Calculated properties

β-Ga2O3/β-Al1.25In0.25Ga0.5O3 on β-Ga2O3(001)
functional: a dielectric-dependent hybrid + SOC
ΔEc (β-Al1.25In0.25Ga0.5O3 relative to β-Ga2O3): 0.651 eV
calculated Eg(β-Ga2O3): 5.04 eV
calculated Eg(β-Al1.25In0.25Ga0.5O3): 5.92 eV

junction between In0.125Al0.5625Ga0.3125N and In0.1875Ga0.8125N on a (10−10) GaN substrate
functional: HSE06 + SOC
ΔEc (In0.1875Ga0.8125N relative to In0.125Al0.5625Ga0.3125N): -0.658 eV
calculated Eg(In0.125Al0.5625Ga0.3125N): 3.71 eV

junction between InP and CdS0.8125Se0.1875 on a (110) InP substrate
functional: HSE06 + SOC
remark: this method failed a lab check: barrier for electrons
ΔEc (CdS0.8125Se0.1875 relative to InP): -0.208 eV

Zn0.8125Mg0.1875Se0.1875Te0.8125/Hg0.5Mg0.5S0.125Se0.875 on InP(001)
functional: HSE06 + SOC
ΔEc (Hg0.5Mg0.5S0.125Se0.875 relative to Zn0.8125Mg0.1875Se0.1875Te0.8125): -1.29 eV
ΔEv (Zn0.8125Mg0.1875Se0.1875Te0.8125 relative to Hg0.5Mg0.5S0.125Se0.875): 0.711 eV
calculated Eg(Zn0.8125Mg0.1875Se0.1875Te0.8125): 2.00 eV
calculated Eg(Hg0.5Mg0.5S0.125Se0.875): 1.42 eV

junction between In0.1875Al0.375Ga0.4375As and In0.125Ga0.875As0.8125P0.1875 on a (001) GaAs substrate
functional: HSE06 + SOC
ΔEc (In0.125Ga0.875As0.8125P0.1875 relative to In0.1875Al0.375Ga0.4375As): -0.205 eV
ΔEv (In0.1875Al0.375Ga0.4375As relative to In0.125Ga0.875As0.8125P0.1875): -0.0933 eV
calculated Eg(In0.1875Al0.375Ga0.4375As): 1.60 eV
calculated Eg(In0.125Ga0.875As0.8125P0.1875): 1.30 eV

junction between CdTe and Zn0.1875Cd0.8125Te on a (001) Cd0.5625Mg0.4375Te substrate
functional: HSE06 + SOC
ΔEc (Zn0.1875Cd0.8125Te relative to CdTe): 0.0525 eV
ΔEv (CdTe relative to Zn0.1875Cd0.8125Te): -0.00495 eV
calculated Eg(CdTe): 1.26 eV
calculated Eg(Zn0.1875Cd0.8125Te): 1.31 eV

Zn0.1875Cd0.8125Te/CdTe on Zn0.125Cd0.875Te(001)
functional: HSE06 + SOC
ΔEc (CdTe relative to Zn0.1875Cd0.8125Te): -0.0547 eV
ΔEv (Zn0.1875Cd0.8125Te relative to CdTe): -0.0125 eV
calculated Eg(Zn0.1875Cd0.8125Te): 1.33 eV
calculated Eg(CdTe): 1.26 eV

junction between Zn0.1875Cd0.8125Se and Cd0.9375Mg0.0625S0.9375Se0.0625 on a (001) InP substrate
functional: HSE06 + SOC
ΔEc (Cd0.9375Mg0.0625S0.9375Se0.0625 relative to Zn0.1875Cd0.8125Se): 0.0933 eV
ΔEv (Zn0.1875Cd0.8125Se relative to Cd0.9375Mg0.0625S0.9375Se0.0625): 0.586 eV
calculated Eg(Zn0.1875Cd0.8125Se): 1.46 eV
calculated Eg(Cd0.9375Mg0.0625S0.9375Se0.0625): 2.14 eV

In0.1875Ga0.8125As/Al0.5625Ga0.4375As0.875Sb0.125 on GaAs(001)
functional: HSE06 + SOC
ΔEc (Al0.5625Ga0.4375As0.875Sb0.125 relative to In0.1875Ga0.8125As): 0.481 eV
ΔEv (In0.1875Ga0.8125As relative to Al0.5625Ga0.4375As0.875Sb0.125): 0.144 eV
calculated Eg(In0.1875Ga0.8125As): 1.03 eV
calculated Eg(Al0.5625Ga0.4375As0.875Sb0.125): 1.66 eV

In0.0625Al0.1875Ga0.75N/GaN on ZnO(0001)
functional: HSE06 + SOC
ΔEc (GaN relative to In0.0625Al0.1875Ga0.75N): -0.0550 eV
calculated Eg(In0.0625Al0.1875Ga0.75N): 3.21 eV
calculated Eg(GaN): 3.04 eV

junction between In0.1875Al0.125Ga0.6875As0.9375P0.0625 and GaAs0.6875P0.3125 on a (001) GaAs substrate
functional: HSE06 + SOC
ΔEc (GaAs0.6875P0.3125 relative to In0.1875Al0.125Ga0.6875As0.9375P0.0625): 0.204 eV
ΔEv (In0.1875Al0.125Ga0.6875As0.9375P0.0625 relative to GaAs0.6875P0.3125): 0.0583 eV
calculated Eg(In0.1875Al0.125Ga0.6875As0.9375P0.0625): 1.29 eV
calculated Eg(GaAs0.6875P0.3125): 1.55 eV

junction between Si0.75Ge0.25 and Si0.9375Sn0.0625 on a (001) Si0.75Ge0.25 substrate
functional: HSE06 + SOC
ΔEc (Si0.9375Sn0.0625 relative to Si0.75Ge0.25): -0.0649 eV
ΔEv (Si0.75Ge0.25 relative to Si0.9375Sn0.0625): 0.0122 eV
calculated Eg(Si0.75Ge0.25): 1.02 eV
calculated Eg(Si0.9375Sn0.0625): 0.967 eV

junction between Al0.3125Ga0.6875As0.125Sb0.875 and AlAs0.4375Sb0.5625 on a (001) InAs substrate
functional: HSE06 + SOC
ΔEc (AlAs0.4375Sb0.5625 relative to Al0.3125Ga0.6875As0.125Sb0.875): -0.00861 eV
ΔEv (Al0.3125Ga0.6875As0.125Sb0.875 relative to AlAs0.4375Sb0.5625): 0.427 eV
calculated Eg(Al0.3125Ga0.6875As0.125Sb0.875): 0.918 eV
calculated Eg(AlAs0.4375Sb0.5625): 1.34 eV

junction between In0.25Al0.1875Ga0.5625As and In0.1875Al0.3125Ga0.5As0.75Sb0.25 on a (001) GaAs substrate
functional: HSE06 + SOC
ΔEc (In0.1875Al0.3125Ga0.5As0.75Sb0.25 relative to In0.25Al0.1875Ga0.5625As): 0.226 eV
ΔEv (In0.25Al0.1875Ga0.5625As relative to In0.1875Al0.3125Ga0.5As0.75Sb0.25): -0.367 eV
calculated Eg(In0.25Al0.1875Ga0.5625As): 1.26 eV
calculated Eg(In0.1875Al0.3125Ga0.5As0.75Sb0.25): 1.12 eV

junction between In0.3125Al0.6875As0.1875P0.8125 and Al0.9375Ga0.0625As on a (001) GaAs substrate
functional: HSE06 + SOC
ΔEc (Al0.9375Ga0.0625As relative to In0.3125Al0.6875As0.1875P0.8125): 0.100 eV
ΔEv (In0.3125Al0.6875As0.1875P0.8125 relative to Al0.9375Ga0.0625As): -0.195 eV
calculated Eg(In0.3125Al0.6875As0.1875P0.8125): 2.06 eV
calculated Eg(Al0.9375Ga0.0625As): 1.97 eV

junction between InSb and InAs0.1875Sb0.8125 on a (001) InSb substrate
functional: HSE06 + SOC
remark: a layer has next to no gap
ΔEc (InAs0.1875Sb0.8125 relative to InSb): -0.225 eV
ΔEv (InSb relative to InAs0.1875Sb0.8125): 0.0178 eV
calculated Eg(InSb): 0.0771 eV
calculated Eg(InAs0.1875Sb0.8125): -0.130 eV